Computed values

DD-PBE0 on HSE06 geometries gives an oxygen interstitial in monoclinic GaInO4Zn [P2/m, no. 10] (Ga and Zn ordered in rows, charge +1, spin 1/2, about Cs symmetry, nucleus: In with 6 O at 2.12 to 2.31 Å, 2.31 Å from the atom with the most spin) (remark: the state is in doubt) a ¹¹⁵In nuclear quadrupole coupling constant of 196 MHz and a local spin population from Voronoi analysis of -0.001 electrons.
PBE0-D3(BJ) predicts that the gas-phase reaction AlMe2(OtBu) → AlMe2(OH) + Me2C=CH2 (remark: not checked against measurements) has an enthalpy of reaction at 298 K of 62.8 kJ/mol and an entropy change of the reaction at 298 K and 1 bar of 180 J/(mol K).
r2SCAN+rVV10 predicts that an unsupported 6-cation-layer HfO2 (010) slab cleaved from the monoclinic P21/c phase (1x2 slab supercell without adsorbates) (remark: not checked against measurements) has an effective co-ordination number of cation layer 1, counting inwards from each face and averaging the two of 5.3, an effective co-ordination number of cation layer 2, counting inwards from each face and averaging the two of 6.5 and an effective co-ordination number of cation layer 3, counting inwards from each face and averaging the two of 6.6.
DLPNO-CCSD(T)/CBS//B3LYP-D4 plus ωB97M-V/SMD solvation predicts that Si–O bond cleavage in SiH2(OSiH3)–OSiH3 (HSQ cluster model) by HF2⁻ in aqueous solution (plus 3 explicit H2O, etchant conc. 1 M, proceeding associatively) (remark: this method missed its lab check; the change with temperature is unreliable) has a log10 k (Eyring, per bond, k in s⁻¹, 80 °C, 1 M etchant) of 4.1.
ωB97M-V with measured sublimation enthalpies and rev-vdW-DF2's formation energy of the solid gives the reaction W(C6H6)2(g) + 2 SiH3CH3(g) → WSi2(s) + 7 C2H2(g) + 5 H2(g) (remark: this method missed its lab check) a reaction enthalpy at 298 K of 12.64 eV.
harmonic transition-state theory on r2SCAN+rVV10//rev-vdW-DF2 predicts that the elementary step CH2CHCHCHCHCHCC* + * → CHCHCHCC* + CH2CHCH* on Cu(111) (remark: the same calculation in rev-vdW-DF2 missed its lab check on barriers) has a log10 of the forward rate constant in s⁻¹ at 200 °C of -2.8, a log10 of the forward rate constant in s⁻¹ at 300 °C of -0.1, a log10 of the forward rate constant in s⁻¹ at 400 °C of 1.8 and a log10 of the backward rate constant in site⁻¹ s⁻¹ at 300 °C and unit coverages of 9.0.
binary-encounter-Bethe (BEB) theory on Hartree-Fock orbitals with an ωB97M-V threshold predicts that gaseous WO2Me2 (name: dimethyldioxotungsten) (remark: not checked against measurements; Hartree-Fock's electronic state may differ from DFT's) has a total electron-impact ionization cross section at 12 eV of 0.0955 Å², a total electron-impact ionization cross section at 15 eV of 0.703 Å², a total electron-impact ionization cross section at 20 eV of 3.20 Å², a total electron-impact ionization cross section at 30 eV of 7.18 Å², a total electron-impact ionization cross section at 50 eV of 10.8 Å² and a total electron-impact ionization cross section at 70 eV of 11.8 Å².
r2SCAN-D4//ωB97X-D3(BJ) gives an oxidative-addition intermediate for Pt(CH3)2(g) + Si2H6(g) → Pt(SiH3)2(CH3)2(g) (singlet, with both the reactant and the product bonds) (remark: not checked against measurements) a ΔH(298 K) relative to separated reactants of -152.3 kJ/mol.